Computed values

vdW-DF-cx run on trigonal Al3N2As (11-20) surface [P3m1, no. 156], thickness t = 9.8 Å (remark: doubtful: it includes the strain energy of another functional's geometry) finished: surface energy = 0.66 J/m²
PBE run on rock-salt caesium fluoride (110) surface, thickness t = 12.8 Å (remark: doubtful: it includes the strain energy of another functional's geometry) finished: surface energy = 0.22 J/m²
PBE run on cubic metallic silver (001) surface [Fm-3m, no. 225], thickness t = 18.2 Å (remark: doubtful: it includes the strain energy of another functional's geometry) finished: surface energy = 0.75 J/m² [observed: Ag (Fm-3m): mean surface energy = 1.14 J/m² (crystal-vapour)]
rigid-ion Morse (force field) run on monoclinic zirconium titanate (001) surface [P2/c, no. 13], thickness t = 10.3 Å finished: surface energy = 1.44 J/m²
EAM (force field) run on tetragonal Fe2CuNi (110) surface [P4/mmm, no. 123], thickness t = 5.4 Å finished: surface energy = 1.60 J/m²
PBE run on stishovite (silicon(IV) oxide), (110) slab, thickness t = 8.8 Å (remark: doubtful: it includes the strain energy of another functional's geometry) finished: surface energy = 1.16 J/m² [observed: SiO2 (amorphous): mean surface energy = 0.259 J/m² (296 K, surface in air, HF solution calorimetry)]
PBE run on silver subfluoride (Ag2F), (11-20) slab, thickness t = 7.4 Å (remark: doubtful: it includes the strain energy of another functional's geometry) finished: surface energy = 0.62 J/m²
r2SCAN+D3(BJ) run on trigonal magnesium germanium nitride (11-20) surface [P3m1, no. 156], thickness t = 9.7 Å finished: surface energy = 1.43 J/m²
PBE run on orthorhombic HfWO4 (010) surface [Pmmm, no. 47], thickness t = 17.1 Å (remark: doubtful: it includes the strain energy of another functional's geometry) finished: surface energy = 1.07 J/m²
PBE run on half-Heusler ScAuSn (110) surface [F-43m, no. 216], thickness t = 4.5 Å (remark: doubtful: it includes the strain energy of another functional's geometry) finished: surface energy = 1.12 J/m²
rSCAN run on tetragonal VCr2O6 (001) surface [P4_2/mnm, no. 136], thickness t = 12.8 Å (remark: doubtful: it includes the strain energy of another functional's geometry) finished: surface energy = 1.71 J/m²
PBE run on tetragonal IrNiCuAl3 (110) surface [P4mm, no. 99], thickness t = 4.2 Å finished: surface energy = 1.52 J/m²
PBEsol run on monoclinic NiTi (010) surface [P2_1/m, no. 11], thickness t = 9.9 Å finished: surface energy = 2.39 J/m²
MACE-MPA-0 (machine-learned potential) run on trigonal MgHgZn2O4 (11-20) surface [P3m1, no. 156], thickness t = 6.7 Å finished: surface energy = 0.66 J/m²
LDA run on α-gallium sesquioxide (0001) surface [R-3c, no. 167], thickness t = 9.1 Å (remark: doubtful: it includes the strain energy of another functional's geometry) finished: surface energy = 1.44 J/m²
MACE-MPA-0 (machine-learned potential) run on orthorhombic GeSc2Se2Te2 (100) surface [Imm2, no. 44], thickness t = 8.4 Å finished: surface energy = 0.21 J/m²
PBE+D3(BJ) run on tetragonal SnSiO4 (100) surface [I-4, no. 82], thickness t = 10.5 Å (remark: doubtful: it includes the strain energy of another functional's geometry) finished: surface energy = 0.75 J/m²
PBE+rVV10L run on CoFe [Cmmm], (100) surface, 8.4 Å film (remark: doubtful: it includes the strain energy of another functional's geometry) finished: surface energy = 2.87 J/m²
PBE run on monoclinic CdZn2SSe2 (010) surface [Cm, no. 8], thickness t = 6.1 Å finished: surface energy = 0.33 J/m²
MACE-MPA-0 (machine-learned potential) run on cubic MnPtAs (110) surface [F-43m, no. 216], thickness t = 10.5 Å finished: surface energy = 1.00 J/m²
r2SCAN run on monoclinic FePdSi2 (001) surface [P2_1, no. 4], thickness t = 14.0 Å (remark: doubtful: it includes the strain energy of another functional's geometry) finished: surface energy = 1.68 J/m²
PET-OMAD-S (machine-learned potential) run on Si2CN4 [Aea2], (100) surface, 5.5 Å film finished: surface energy = 1.30 J/m²
MACE-MPA-0+D3(BJ) (machine-learned potential) run on rutile (titanium(IV) oxide), (110) slab, thickness t = 9.6 Å finished: surface energy = 0.98 J/m² [observed: TiO2 (rutile, P42/mnm): mean surface energy = 2.2 J/m² (surface enthalpy)]
PBEsol run on cubic FeGa (110) surface [Pm-3m, no. 221], thickness t = 10.2 Å finished: surface energy = 1.47 J/m²
EAM (force field) run on hexagonal NiAg (11-20) surface [P-6m2, no. 187], thickness t = 6.7 Å finished: surface energy = 1.20 J/m²
r2SCAN+D4 run on cubic cadmium monoxide (110) surface [F-43m, no. 216], thickness t = 9.1 Å (remark: doubtful: it includes the strain energy of another functional's geometry) finished: surface energy = 0.97 J/m² [observed: CdO (Fm-3m): mean surface energy = 0.5 J/m² (rough surface enthalpy from heat of dissolution of powder, heat of solution calorimetry)]
PBEsol run on tetragonal TiVO4 (100) surface [P-42_1m, no. 113], thickness t = 9.1 Å finished: surface energy = 0.71 J/m²
PBE+D3 run on SrAl4 [I4/mmm], (100) surface, 6.6 Å film (remark: doubtful: it includes the strain energy of another functional's geometry) finished: surface energy = 1.02 J/m²
PBE run on rhombohedral Al4P3As (11-20) surface [R3m, no. 160], thickness t = 7.9 Å finished: surface energy = 0.82 J/m²
rev-vdW-DF2 run on Al5PAs4 [R3m], (11-20) surface, 6.0 Å film (remark: doubtful: it includes the strain energy of another functional's geometry) finished: surface energy = 0.96 J/m²
SevenNet-l3i5 (machine-learned potential) run on tetragonal MgZnO2 (110) surface [P4/mmm, no. 123], thickness t = 10.7 Å finished: surface energy = 0.68 J/m²
PBEsol run on In2Al2S5O [C2], (100) surface, 4.5 Å film finished: surface energy = 0.53 J/m²